Computed values

Crystal	Space group	Functional	Result
cubic perovskite CsHgF3	Pm-3m	GGA-PBEsol	computed minimum vertical band gap 2.433 eV
Mg4CuO5	I4/mmm	SevenNet-0 (machine-learned potential)	V/N 9.6 Å³/atom